A Sn_As center in orthorhombic ordered InP0.75As0.25 [Pmm2] (1 in every 4 substituted) was studied in r2SCAN, where its ΔE_sub equals 1.90 eV.

Ti2NiAl3 [P63/mmc] was studied in r2SCAN (remark: doubtful), where its total magnetic moment per atom equals 0.43 μB per atom.

HfZrTi2N4 [P4mm] was studied in PBEsol (remark: without LO-TO splitting), where its ω_max(Γ) equals 625 1/cm.

Within PBEsol, a Pb_Hg center in cubic TaHg3 [Pm-3m] (8.33% Pb-doped) is found to have a N(E) within ~0.4 eV of EF of 0.360 states/eV per atom.

monoclinic MgLi2SiSe3S [Cm] was studied in PBEsol (remark: doubtful), where its mh* (harmonic average over directions) equals 1.031 m_0.

A sheet of Cu2SnCl6 [R3] (2 layers) was studied in HISS, where its calculated direct band gap equals 3.051 eV and its mh* (harmonic average over directions) equals 1.595 m_0.

ZrTa2C3 [C2/c] was studied in r2SCAN, where its mean atomic volume equals 11.7 Å3/atom.

A film, in (010) orientation, of TaWSi (t_film ≈ 9 Å, surface ∥ parent {100}_tet) was studied in PBEsol, where its unit cell dimension a equals 4.987 Å, its cell length b equals 6.023 Å, its mean nearest-neighbour distance equals 2.535 Å and its vertical distance between the top and bottom atoms equals 7.548 Å.

Within r2SCAN+rVV10, rhombohedral ordered Si0.5Ge0.25Sn0.25 [R-3m] is found to have a N(E) within ~0.4 eV of EF of 0.044 states/eV per atom.

Within r2SCAN, monoclinic AlNbO4 [C2/c] is found to have an average distance between Al and its 8 nearest neighbours of 2.184 Å.

Within HISS, the (001) surface of LaCoGe2 [Cmcm] (8.4 Å film) (remark: doubtful: the k-mesh, or the interpolation on it, may be too coarse) is found to have a work function Φ of 3.96 eV.

The (100) surface of AgCuF3 [Pnma] (11.1 Å film) was studied in HSE06 (remark: doubtful: the cells may differ in a second way, such as a distortion that only some of them made, so their differences needn't come from the stated change), where its calculated energy gap equals 2.81 eV.

Within LDA, hexagonal MgSc2N [P63/mmc] (remark: doubtful: it includes the strain energy of another functional's geometry) is found to have a heat of formation of -1.21 eV atom⁻¹.

Within PBEsol, orthorhombic V4NiGa [Cmmm] is found to have a mean atomic volume of 12.6 Å3/atom.

The (0 0 1) facet of low-temperature orthorhombic NaCN [Pmmn] (4.9 Å thin film) was studied in MS1 (remark: doubtful: it includes the strain energy of another functional's geometry), where its E_surf equals 0.43 J m⁻².

Within r2SCAN+rVV10, the (0 1 0) facet of monoclinic Ni3Te2Se4 [C2/m] (5.5 Å thin film) (remark: doubtful: it includes the strain energy of another functional's geometry) is found to have an E_surf of 0.78 J m⁻².

Within PBEsol, a Pb_Ag center in cubic CaYAgCu [F-43m] (1 in every 8 substituted) is found to have a N(E) within ~0.4 eV of EF of 0.660 states/eV per atom.

Within PBEsol, orthorhombic Ga5AlN6 [C222] is found to have a unit cell dimension a of 4.478 Å, a cell length b of 13.43 Å and a c of 4.478 Å.

Within PBEsol+DMFT, orthorhombic Ti3VO8 [Immm] is found to have a largest persistent d-electron local moment in the paramagnet of 0.973 μ_B and a max. instantaneous d moment of 1.542 μ_B.

A Ga_Al center (next to 6 Al and 6 Cu) in rhombohedral NiCu2Al2 [R3m] (1 in every 14 substituted) was studied in r2SCAN, where its ΔE_sub equals 0.22 eV.

The (11-20) surface of Cd3HgS2Se2 [R3m] (10.5 Å film) was studied in HSE06, where its E_surf equals 0.30 J m⁻².

Within HSE06, the (1 1 0) facet of cubic CaYAuGe [F-43m] (5.0 Å thin film) is found to have a calculated energy gap of 0.68 eV.

MgBeHg6S8 [F-43m] was studied in HSE12, where its average electron effective mass equals 0.15 m_0.

Within HSE06, the (1 0 0) facet of tetragonal AgCuIn2S4 [I-42m] (8.5 Å thin film) is found to have an E_surf of 0.93 J m⁻².

Within r2SCAN+SOC, trigonal CsTlZn2Sb2 [P-3m1] is found to have an average electron effective mass of 0.24 m_0.

trigonal Tb2O3 [P-3m1] was studied in HSE06, where its largest atomic spin magnetic moment equals 5.913 μ_B.

When bulk Rb2Te (phase not stated) is measured, the band gap is 3.3 eV. Within HSE06, the (0 1 0) facet of alpha-Rb2Te [Pnma] (5.5 Å thin film) is found to have a calculated energy gap of 2.03 eV.

Within HSE06, a (100) film of CaBi2F8 (about 8 Å thick (on the ordered crystal's own axes), with Cl for the outermost F) is found to have a calculated energy gap of 1.73 eV.

hexagonal Zr6SiSb2 [P-62m] was studied in PET-MAD-S 1.6 (machine-learned potential) (remark: without LO-TO splitting), where its ω_max(Γ) equals 391 1/cm.

A Ge_Cu^{×} center (next to 12 Cu) in cubic Cu7Ge [Fm-3m] (Ge-rich environment, 32 atoms per supercell) was studied in PBEsol (remark: doubtful), where its E_f equals -0.03 eV.

Within HSE12+SOC, monoclinic SnPt3S4Se4 [Cm] is found to have a calculated energy gap of 0.95 eV.

Within r2SCAN, the (1 0 0) facet of tetragonal TiPt2Cu [I4/mmm] (3.9 Å thin film) is found to have a calculated energy gap of 0.00 eV.